Relaxed structures from a DFT study of Zn on Hf's site near the interface of amorphous HfO2 on amorphous InGaZnO4

They can include metastable forms and reference structures, such as a clean host or a free molecule. Learned potentials proposed many of the starting structures, and made any amorphous part.

A periodic cell (Ga20Hf39In20O160Zn21, charge +2), relaxed in r2SCAN:
260
Lattice="11 0 0 0 11 0 0 0 26.3517" pbc="T T T"
O 7.964 1.076 0.08
O 6.037 8.496 0.22
In 1.699 9.37 0.189
O 5.452 0.331 0.471
O 4.391 5.841 0.48
O 3.466 8.406 0.59
Ga 0.972 4.296 0.663
In 9.647 2.158 0.946
O 10.448 5.587 0.884
Zn 5.252 2.311 1.064
O 0.246 7.975 1.086
O 7.735 9.801 1.562
O 7.234 5.479 1.748
Zn 7.018 7.545 1.723
In 4.859 9.591 1.796
In 1.932 1.055 1.912
O 1.907 5.345 1.936
In 9.771 9.555 1.925
O 0.779 10.305 1.861
O 0.781 2.835 1.952
Zn 7.343 0.668 2.058
O 3.699 2.185 2.21
Ga 9.066 5.525 2.248
In 3.686 6.627 2.292
O 8.859 7.479 2.321
O 6.684 2.485 2.384
Ga 0.702 6.748 2.416
O 9.325 0.859 2.664
O 9.277 3.674 2.654
O 5.384 7.806 2.835
O 3.255 10.48 2.799
Zn 3.006 3.798 2.934
Zn 6.297 4.268 3.029
O 2.028 7.834 3.071
O 5.881 10.893 3.311
O 4.554 4.899 3.481
O 10.521 5.942 3.627
Ga 1.65 9.622 3.571
Zn 4.271 0.959 3.73
In 0.151 3.853 3.79
Zn 8.218 2.483 3.909
O 10.419 9.295 3.965
O 1.274 0.646 4.089
In 9.18 7.613 4.545
In 10.241 0.393 4.618
O 2.027 4.034 4.589
O 7.69 6.03 4.565
In 5.819 7.257 4.823
Ga 6.868 10.427 4.789
O 3.691 6.84 4.929
O 7.35 8.708 4.935
O 6.8 3.331 5.033
O 8.195 0.72 5.207
O 10.22 2.657 5.195
O 3.767 1.769 5.385
O 2.129 9.463 5.405
In 3.678 4.836 5.579
Ga 7.286 4.857 5.93
In 2.055 0.646 6.097
Zn 5.45 2.199 6.071
Ga 3.019 8.028 6.117
O 5.98 0.108 6.272
O 5.654 5.641 6.34
O 9.939 7.532 6.5
O 0.005 10.753 6.504
O 4.797 8.476 6.687
Zn 0.409 8.814 6.801
Ga 10.649 3.077 6.952
Ga 7.751 0.985 7.079
O 0.092 4.789 7.435
O 8.354 4.909 7.425
O 1.848 7.457 7.393
Ga 4.902 10.161 7.442
O 1.015 1.945 7.606
O 3.296 4.516 7.592
Ga 9.778 6.114 7.615
O 6.48 2.254 7.697
O 3.161 10.723 7.699
O 9.205 2.178 7.76
Zn 5.547 6.981 7.768
O 8.476 10.592 8.04
Zn 1.757 5.633 8.105
In 10.409 0.406 8.447
O 7.201 7.283 8.701
O 0.599 9.545 8.843
In 7.808 3.464 8.935
O 5.764 10.427 9.017
Zn 2.016 2.288 9.18
Ga 4.202 4.534 9.284
O 4.508 6.444 9.286
In 7.564 9.21 9.26
Ga 2.386 10.008 9.252
Zn 5.494 1.393 9.445
O 10.261 6.691 9.353
O 3.931 2.678 9.561
O 6.098 4.478 10.03
O 3.644 8.906 9.996
O 2.392 5.405 10.123
Ga 10.894 8.356 10.09
O 2.143 0.473 10.286
O 7.17 1.959 10.282
O 10.088 0.94 10.413
O 9.009 3.98 10.604
In 6.332 6.601 10.565
Ga 3.146 7.149 10.558
O 9.266 9.054 10.613
Ga 9.624 5.705 10.795
O 1.332 2.758 10.965
O 1.388 7.913 11.09
O 6.482 8.788 11.1
Ga 4.904 9.842 11.112
O 5.05 0.665 11.308
In 8.306 0.652 11.367
Zn 0.637 0.601 11.566
In 3.38 1.834 11.583
Ga 1.694 4.416 11.647
O 8.174 6.441 11.64
Zn 6.758 3.35 11.704
O 10.987 5.215 11.927
O 4.544 6.752 11.902
O 3.481 3.915 12.155
In 9.854 3.233 12.45
In 8.557 8.45 12.554
O 0.267 9.953 12.584
O 4.194 9.404 12.78
O 7.907 2.171 12.901
Ga 4.459 5.219 12.888
Ga 1.031 8.322 12.97
O 8.093 10.513 13.044
O 10.743 1.548 13.206
O 6.189 4.534 13.17
O 2.621 1.011 13.336
O 10.367 7.478 13.374
O 1.992 6.679 13.452
Zn 5.484 8.221 13.45
O 1.148 3.905 13.61
Zn 7.76 5.809 13.725
O 7.193 7.635 13.861
Zn 10.21 10.713 13.948
O 9.362 4.596 14.006
Hf 0.202 5.719 14.134
Zn 3.24 10.307 14.139
Hf 1.385 2.104 14.461
Hf 7.404 0.987 14.627
O 4.241 5.502 14.721
O 1.821 8.839 14.751
O 5.622 2.264 15.063
Hf 2.97 7.113 15.257
O 4.691 8.202 15.308
Hf 5.672 4.243 15.381
O 8.928 10.884 15.421
O 0.623 0.303 15.537
O 7.331 5.233 15.723
O 6.051 10.842 15.71
O 8.399 2.36 15.754
O 1.63 5.645 15.843
O 2.845 2.585 15.858
O 10.184 6.008 15.934
O 0.062 2.78 15.953
O 3.299 10.722 16.053
Hf 9.175 4.263 16.204
Hf 4.473 1.254 16.488
Hf 9.97 1.14 16.609
Hf 5.833 9.038 16.718
Hf 1.282 9.725 16.694
O 7.502 8.017 16.924
O 2.402 7.841 17.138
O 10.795 8.244 17.141
O 5.358 4.331 17.325
Hf 1.73 3.326 17.478
Hf 0.585 6.391 17.453
O 10.854 4.318 17.68
O 5.085 7.437 17.91
O 10.43 10.58 17.856
O 5.857 1.548 17.985
O 8.287 4.594 17.991
Hf 6.754 6.115 18.091
Hf 9.028 8.741 18.118
O 3.473 2.272 18.276
O 9.296 1.938 18.364
O 5.041 9.982 18.431
O 2.211 10.211 18.368
O 7.913 10.385 18.536
O 1.025 1.931 18.644
O 2.094 5.119 18.56
Hf 3.524 8.492 18.928
Hf 5.196 3.28 19.106
O 8.116 7.163 19.194
Hf 9.779 3.752 19.32
O 10.567 6.103 19.35
Hf 6.28 0.34 19.585
Hf 9.599 0.361 19.693
Hf 2.561 0.821 19.662
O 5.828 5.303 19.683
O 1.648 7.74 19.654
O 9.944 8.945 19.982
O 6.781 2.505 20.157
O 4.551 1.213 20.426
Hf 1.368 5.714 20.373
O 0.467 0.144 20.621
O 8.611 4.733 20.603
O 4.196 7.502 20.591
O 2.979 9.905 20.642
O 0.415 3.975 20.7
O 9.604 2.171 20.836
O 4.097 3.848 20.751
O 7.96 0.121 20.934
Hf 9.231 6.666 20.913
Hf 0.809 9.078 20.95
O 5.829 9.725 21.135
O 2.281 1.941 21.353
Hf 4.702 5.678 21.535
O 0.141 7.037 21.745
Hf 0.379 2.171 21.836
Hf 7.553 3.412 21.765
O 7.827 7.78 21.868
O 2.538 5.899 21.996
Hf 4.108 8.933 22.193
Hf 4.134 2.436 22.295
O 6.513 5.077 22.309
Hf 7.797 9.74 22.432
O 5.629 10.418 22.446
O 2.043 8.651 22.564
O 9.85 9.573 22.604
O 8.986 5.629 22.901
O 6.122 2.277 22.956
O 5.09 7.282 22.984
O 4.14 4.252 23.251
O 0.508 0.743 23.415
O 8.646 2.838 23.371
Hf 1.517 6.928 23.441
O 0.386 3.329 23.48
Hf 7.263 6.651 23.551
O 3.14 1.714 23.915
O 8.232 0.044 24.113
O 7.151 8.658 24.198
Hf 9.727 4.358 24.348
O 3.954 9.269 24.301
Hf 10.299 10.388 24.367
O 0.127 5.973 24.607
O 3.002 6.429 24.703
Zn 3.774 0.114 24.776
Hf 7.231 2.087 24.757
O 0.572 8.643 24.831
Hf 1.227 1.949 24.947
O 5.876 5.917 24.917
Hf 4.057 4.549 25.238
O 8.486 6.331 25.302
Hf 4.61 7.585 25.298
O 5.721 0.311 25.355
O 5.568 3.167 25.722
O 8.241 3.645 25.663
O 10.774 0.761 25.882
O 10.806 3.31 25.904
O 2.364 3.62 25.893
Hf 10.183 7.234 25.866
O 9.31 9.194 25.891
Hf 7.384 9.949 25.858
O 2.359 0.423 26.149
Zn 6.98 5.021 26.265

A periodic cell (Ga20Hf39In20O160Zn21, charge +2), relaxed in HSE06:
260
Lattice="11 0 0 0 11 0 0 0 26.3517" pbc="T T T"
O 7.973 1.1 0.082
O 6.042 8.511 0.228
In 1.689 9.378 0.198
O 5.466 0.332 0.487
O 4.371 5.869 0.474
O 3.465 8.443 0.571
Ga 0.97 4.29 0.665
O 10.461 5.598 0.876
In 9.671 2.132 0.956
Zn 5.253 2.311 1.076
O 0.229 7.985 1.089
O 7.777 9.807 1.544
O 7.243 5.472 1.745
Zn 7.014 7.532 1.722
In 4.86 9.586 1.794
In 1.934 1.048 1.918
O 1.907 5.341 1.931
In 9.779 9.526 1.942
O 0.777 10.302 1.871
O 0.792 2.828 1.956
Zn 7.349 0.667 2.053
O 3.689 2.177 2.215
Ga 9.075 5.521 2.236
In 3.686 6.62 2.292
O 8.852 7.467 2.337
O 6.669 2.478 2.412
Ga 0.701 6.742 2.402
O 9.292 3.676 2.643
O 9.322 0.881 2.685
O 5.375 7.801 2.829
O 3.26 10.474 2.786
Zn 3.006 3.794 2.936
Zn 6.305 4.272 3.046
O 2.031 7.83 3.042
O 5.894 10.869 3.31
O 4.549 4.904 3.48
O 10.528 5.934 3.615
Ga 1.673 9.618 3.56
Zn 4.282 0.948 3.721
In 0.152 3.852 3.788
Zn 8.232 2.479 3.906
O 10.387 9.286 3.971
O 1.273 0.625 4.093
In 9.164 7.6 4.548
In 10.246 0.377 4.619
O 2.026 4.041 4.587
O 7.68 6.024 4.574
In 5.817 7.252 4.814
Ga 6.875 10.416 4.793
O 3.695 6.855 4.922
O 7.337 8.693 4.931
O 6.813 3.327 5.046
O 8.206 0.696 5.22
O 10.236 2.652 5.188
O 3.777 1.721 5.393
O 2.128 9.453 5.389
In 3.659 4.869 5.568
Ga 7.276 4.857 5.941
In 2.057 0.625 6.091
Zn 5.463 2.183 6.071
Ga 3.022 8.036 6.114
O 5.991 0.093 6.275
O 5.646 5.651 6.326
O 9.933 7.496 6.49
O 0.006 10.736 6.502
O 4.79 8.475 6.688
Zn 0.398 8.789 6.792
Ga 10.656 3.052 6.948
Ga 7.757 0.967 7.084
O 0.085 4.765 7.438
O 8.339 4.899 7.44
O 1.843 7.438 7.364
Ga 4.903 10.156 7.44
O 1.021 1.922 7.592
O 3.31 4.528 7.575
Ga 9.777 6.087 7.615
O 6.495 2.235 7.703
O 3.154 10.693 7.688
O 9.213 2.164 7.762
Zn 5.535 6.98 7.768
Zn 1.756 5.62 8.097
O 8.473 10.579 8.053
In 10.404 0.379 8.435
O 7.176 7.299 8.712
O 0.597 9.522 8.841
In 7.811 3.442 8.941
O 5.761 10.418 9.01
Zn 2.025 2.263 9.17
Ga 2.38 9.997 9.248
Ga 4.205 4.534 9.275
O 4.502 6.436 9.29
In 7.555 9.21 9.273
O 10.243 6.663 9.356
Zn 5.498 1.386 9.456
O 3.933 2.687 9.556
O 6.104 4.483 10.019
O 3.628 8.9 10.01
O 2.388 5.402 10.121
Ga 10.889 8.33 10.079
O 2.143 0.466 10.271
O 7.172 1.954 10.295
O 10.089 0.901 10.393
O 8.981 3.965 10.639
In 6.322 6.604 10.559
Ga 3.143 7.14 10.565
O 9.263 9.02 10.606
Ga 9.604 5.691 10.805
O 1.348 2.749 10.956
O 1.377 7.899 11.086
O 6.47 8.789 11.097
Ga 4.892 9.838 11.114
O 5.016 0.661 11.295
In 8.333 0.688 11.382
Zn 0.637 0.601 11.556
In 3.369 1.842 11.574
Ga 1.687 4.407 11.633
O 8.155 6.437 11.635
Zn 6.783 3.38 11.7
O 10.978 5.2 11.923
O 4.541 6.739 11.897
O 3.466 3.915 12.164
In 9.848 3.254 12.493
In 8.556 8.454 12.539
O 0.28 9.957 12.588
O 4.201 9.411 12.786
O 7.913 2.182 12.913
Ga 4.45 5.215 12.89
Ga 1.019 8.321 12.961
O 8.114 10.523 13.029
O 10.742 1.562 13.198
O 6.179 4.538 13.182
O 2.617 1.028 13.327
O 10.36 7.479 13.361
O 1.983 6.692 13.455
Zn 5.492 8.236 13.461
O 1.129 3.908 13.615
Zn 7.748 5.828 13.737
O 7.208 7.66 13.852
Zn 10.213 10.725 13.944
O 9.359 4.615 14.017
Hf 0.204 5.728 14.134
Zn 3.223 10.319 14.128
Hf 1.385 2.107 14.463
Hf 7.407 0.997 14.636
O 4.237 5.508 14.72
O 1.816 8.843 14.754
O 5.625 2.274 15.085
Hf 2.968 7.128 15.255
O 4.697 8.201 15.316
Hf 5.667 4.253 15.388
O 8.924 10.899 15.419
O 0.617 0.306 15.533
O 7.328 5.234 15.725
O 6.049 10.85 15.711
O 8.41 2.369 15.755
O 1.629 5.667 15.837
O 2.841 2.586 15.861
O 10.19 6.01 15.935
O 0.073 2.777 15.963
O 3.291 10.734 16.047
Hf 9.17 4.275 16.208
Hf 4.474 1.254 16.495
Hf 9.971 1.145 16.61
Hf 5.838 9.041 16.724
Hf 1.289 9.729 16.692
O 7.505 8.022 16.941
O 2.408 7.852 17.136
O 10.801 8.246 17.149
O 5.366 4.346 17.334
Hf 1.727 3.323 17.48
Hf 0.586 6.391 17.451
O 10.852 4.32 17.68
O 10.43 10.582 17.849
O 5.096 7.449 17.917
O 5.855 1.554 17.993
O 8.29 4.604 17.995
Hf 6.756 6.121 18.109
Hf 9.035 8.746 18.124
O 3.475 2.277 18.273
O 9.304 1.937 18.365
O 5.043 9.991 18.422
O 2.216 10.213 18.369
O 7.92 10.389 18.541
O 2.083 5.122 18.556
O 1.035 1.935 18.652
Hf 3.526 8.499 18.929
Hf 5.197 3.281 19.108
O 8.125 7.171 19.206
Hf 9.784 3.746 19.32
O 10.569 6.106 19.355
Hf 6.285 0.344 19.588
O 1.655 7.737 19.649
Hf 9.606 0.354 19.695
Hf 2.563 0.824 19.663
O 5.829 5.304 19.691
O 9.954 8.979 19.979
O 6.775 2.505 20.167
O 4.549 1.217 20.425
Hf 1.362 5.717 20.369
O 0.482 0.148 20.622
O 8.616 4.724 20.605
O 4.194 7.504 20.592
O 2.982 9.901 20.636
O 0.413 3.977 20.701
O 9.622 2.162 20.827
O 4.108 3.85 20.756
O 7.963 0.12 20.933
Hf 9.229 6.655 20.919
Hf 0.821 9.08 20.939
O 5.833 9.733 21.137
O 2.287 1.945 21.354
Hf 4.698 5.683 21.541
O 0.143 7.044 21.736
Hf 0.385 2.168 21.834
Hf 7.542 3.425 21.77
O 7.842 7.784 21.881
O 2.534 5.901 21.99
Hf 4.113 8.931 22.186
Hf 4.131 2.442 22.296
O 6.508 5.087 22.314
Hf 7.8 9.745 22.437
O 5.636 10.41 22.424
O 2.045 8.651 22.555
O 9.845 9.583 22.613
O 8.976 5.624 22.899
O 6.117 2.29 22.965
O 5.096 7.285 22.978
O 4.134 4.255 23.252
O 0.509 0.75 23.419
O 8.642 2.839 23.361
Hf 1.52 6.933 23.433
O 0.38 3.323 23.484
Hf 7.258 6.66 23.553
O 3.138 1.712 23.916
O 8.229 0.049 24.12
O 7.145 8.668 24.197
Hf 9.728 4.357 24.34
O 3.962 9.276 24.283
Hf 10.303 10.393 24.369
O 0.126 5.98 24.59
O 3.007 6.444 24.691
Zn 3.773 0.115 24.79
Hf 7.23 2.099 24.758
O 0.584 8.651 24.84
Hf 1.23 1.955 24.946
O 5.869 5.934 24.925
Hf 4.054 4.568 25.234
O 8.492 6.346 25.295
Hf 4.605 7.604 25.303
O 5.718 0.314 25.403
O 8.228 3.665 25.627
O 5.561 3.188 25.739
O 10.78 0.762 25.883
O 10.794 3.306 25.913
O 2.357 3.635 25.884
Hf 10.188 7.24 25.853
O 9.315 9.188 25.863
Hf 7.397 9.953 25.854
O 2.351 0.424 26.16
Zn 6.976 5.021 26.26

A periodic cell (Ga20Hf39In20O160Zn21, charge +1, net moment 1 μB), relaxed in HSE06:
260
Lattice="11 0 0 0 11 0 0 0 26.3517" pbc="T T T"
O 7.988 1.095 0.046
O 6.055 8.455 0.18
In 1.703 9.385 0.192
O 4.377 5.833 0.477
O 5.51 0.174 0.616
O 3.453 8.399 0.605
Ga 0.956 4.275 0.662
In 9.648 2.119 0.942
O 10.451 5.589 0.876
Zn 5.236 2.125 1.003
O 0.234 7.979 1.089
O 7.755 9.783 1.538
O 7.234 5.469 1.726
Zn 7.024 7.55 1.678
In 4.849 9.59 1.817
In 1.934 1.036 1.935
O 1.903 5.337 1.917
In 9.763 9.529 1.909
O 0.77 10.294 1.87
Zn 7.275 0.615 2.034
O 0.793 2.822 1.964
O 3.692 2.161 2.22
Ga 9.06 5.508 2.234
In 3.668 6.639 2.262
O 8.852 7.453 2.332
O 6.648 2.454 2.375
Ga 0.687 6.727 2.396
O 9.282 3.666 2.637
O 9.284 0.885 2.686
O 5.378 7.792 2.812
O 3.237 10.451 2.832
Zn 3.007 3.796 2.905
Zn 6.247 4.243 2.938
O 2.009 7.807 3.071
O 5.889 10.851 3.399
O 4.543 4.917 3.471
O 10.523 5.918 3.615
Ga 1.644 9.599 3.568
Zn 4.28 0.937 3.729
Zn 8.175 2.451 3.838
In 0.146 3.838 3.785
O 10.375 9.288 3.955
O 1.254 0.618 4.103
In 9.166 7.592 4.534
In 10.227 0.382 4.611
O 2.033 4.036 4.57
O 7.693 6.004 4.561
In 5.827 7.215 4.779
Ga 6.88 10.388 4.848
O 3.707 6.856 4.94
O 6.81 3.286 5.047
O 7.336 8.661 4.972
O 10.253 2.644 5.199
O 8.208 0.675 5.25
O 3.772 1.702 5.412
O 2.088 9.43 5.412
In 3.66 4.861 5.553
Ga 7.281 4.826 5.911
In 2.045 0.617 6.091
Zn 5.464 2.166 6.073
Ga 3.026 8.032 6.13
O 6.005 0.084 6.332
O 5.656 5.631 6.315
O 9.943 7.492 6.479
O 10.989 10.739 6.506
O 4.78 8.479 6.718
Zn 0.405 8.792 6.771
Ga 10.659 3.047 6.951
Ga 7.757 0.974 7.098
O 0.086 4.76 7.446
O 8.337 4.898 7.424
O 1.846 7.436 7.383
Ga 4.894 10.152 7.472
O 1.019 1.916 7.606
O 3.312 4.524 7.568
Ga 9.776 6.084 7.602
O 6.489 2.242 7.718
Zn 5.548 6.967 7.748
O 3.145 10.696 7.699
O 9.213 2.169 7.774
Zn 1.758 5.616 8.088
O 8.463 10.593 8.089
In 10.404 0.38 8.439
O 7.176 7.297 8.715
O 0.594 9.526 8.845
In 7.811 3.453 8.937
O 5.744 10.414 9.052
Zn 2.03 2.26 9.174
Ga 4.206 4.537 9.265
O 4.505 6.438 9.28
O 10.237 6.664 9.348
In 7.552 9.206 9.282
Ga 2.373 9.997 9.255
Zn 5.503 1.396 9.463
O 3.933 2.692 9.563
O 6.104 4.485 10.018
O 3.623 8.902 10.018
O 2.391 5.401 10.119
Ga 10.888 8.325 10.073
O 2.151 0.467 10.283
O 7.177 1.963 10.299
O 10.094 0.903 10.4
O 8.989 3.967 10.634
In 6.317 6.604 10.558
Ga 3.143 7.14 10.555
O 9.265 9.015 10.61
Ga 9.605 5.693 10.8
O 1.349 2.751 10.958
O 1.374 7.895 11.084
O 6.472 8.784 11.106
Ga 4.899 9.848 11.109
O 5.024 0.673 11.312
In 8.334 0.692 11.381
Zn 0.642 0.607 11.562
In 3.372 1.848 11.581
Ga 1.686 4.41 11.632
O 8.154 6.434 11.633
Zn 6.775 3.378 11.702
O 10.981 5.208 11.919
O 4.535 6.741 11.89
O 3.46 3.919 12.175
In 9.85 3.257 12.49
In 8.554 8.453 12.539
O 0.286 9.962 12.591
O 4.208 9.422 12.787
O 7.912 2.184 12.913
Ga 4.444 5.225 12.893
Ga 1.021 8.324 12.961
O 8.11 10.523 13.025
O 10.743 1.567 13.199
O 6.169 4.539 13.175
O 2.615 1.034 13.331
O 10.36 7.484 13.36
O 1.984 6.7 13.46
Zn 5.494 8.251 13.474
O 1.126 3.914 13.615
Zn 7.742 5.822 13.729
O 7.206 7.657 13.849
Zn 10.217 10.728 13.944
O 9.362 4.619 14.01
Hf 0.205 5.733 14.135
Zn 3.224 10.323 14.131
Hf 1.385 2.114 14.47
Hf 7.401 1 14.635
O 4.235 5.522 14.722
O 1.815 8.85 14.757
O 5.619 2.279 15.088
Hf 2.963 7.141 15.266
O 4.693 8.21 15.324
Hf 5.659 4.258 15.394
O 8.922 10.904 15.411
O 0.618 0.315 15.529
O 8.404 2.374 15.748
O 7.327 5.227 15.704
O 6.046 10.854 15.713
O 1.626 5.676 15.839
O 2.839 2.599 15.865
O 10.186 6.017 15.93
O 0.068 2.786 15.961
O 3.288 10.744 16.047
Hf 9.166 4.281 16.206
Hf 4.471 1.261 16.506
Hf 9.967 1.153 16.601
Hf 5.826 9.051 16.744
Hf 1.286 9.742 16.706
O 7.492 8.029 16.946
O 2.396 7.864 17.148
O 10.791 8.258 17.145
O 5.364 4.351 17.337
Hf 1.729 3.339 17.49
Hf 0.577 6.404 17.455
O 10.853 4.333 17.675
O 10.441 10.598 17.838
O 5.085 7.463 17.934
O 5.848 1.557 17.997
O 8.288 4.62 17.982
Hf 6.749 6.135 18.127
Hf 9.028 8.756 18.129
O 9.304 1.951 18.349
O 3.471 2.287 18.277
O 5.035 10.007 18.43
O 2.221 10.237 18.372
O 7.918 10.405 18.527
O 2.078 5.144 18.558
O 1.029 1.961 18.665
Hf 3.51 8.52 18.964
Hf 5.195 3.286 19.121
O 8.122 7.184 19.21
Hf 9.793 3.752 19.317
O 10.567 6.129 19.345
Hf 6.287 0.353 19.603
Hf 9.617 0.369 19.686
Hf 2.559 0.835 19.683
O 5.822 5.315 19.695
O 1.639 7.772 19.679
O 9.946 9.011 19.969
O 6.789 2.519 20.152
O 4.55 1.235 20.428
Hf 1.36 5.748 20.379
O 0.487 0.163 20.621
O 8.611 4.738 20.576
O 4.183 7.52 20.613
O 0.404 4.006 20.704
O 2.983 9.927 20.658
O 9.635 2.173 20.809
O 4.106 3.861 20.762
O 7.98 0.126 20.923
Hf 9.23 6.647 20.927
Hf 0.782 9.106 21
O 5.838 9.726 21.11
O 2.28 1.965 21.366
Hf 4.684 5.696 21.557
O 0.137 7.036 21.745
Hf 7.537 3.459 21.765
Hf 0.379 2.192 21.851
O 7.858 7.785 21.872
O 2.527 5.905 21.999
Hf 4.122 8.962 22.22
Hf 4.126 2.452 22.317
O 6.504 5.122 22.303
Hf 7.858 9.742 22.427
O 5.688 10.406 22.402
O 2.052 8.65 22.574
O 9.939 9.552 22.582
O 6.126 2.349 22.909
O 8.966 5.615 22.889
O 5.087 7.303 22.995
O 8.656 2.853 23.331
O 4.129 4.264 23.256
O 0.51 0.764 23.415
O 0.399 3.338 23.495
Hf 1.517 6.934 23.457
Hf 7.261 6.677 23.563
O 3.165 1.696 23.939
O 8.346 0.04 24.066
O 7.189 8.689 24.162
Hf 9.728 4.357 24.347
O 3.969 9.289 24.322
Hf 10.309 10.391 24.381
O 0.109 5.984 24.597
Hf 7.227 2.087 24.712
O 2.994 6.425 24.705
Zn 3.958 0.165 24.94
O 5.923 0.358 24.904
Hf 1.266 1.931 24.948
O 5.864 5.92 24.911
O 0.592 8.627 24.852
Hf 4.06 4.545 25.249
O 8.487 6.347 25.287
Hf 4.595 7.594 25.308
O 8.234 3.663 25.621
O 5.555 3.153 25.729
Hf 7.31 10.011 25.832
O 10.834 0.727 25.895
O 10.793 3.277 25.912
O 2.355 3.622 25.892
Hf 10.174 7.257 25.86
O 9.3 9.204 25.873
O 2.399 0.423 26.186
Zn 6.972 5.003 26.244
